DFT results

* Y₅InN₆ (C2/m, #12): SCAN electron effective mass 0.32 m_e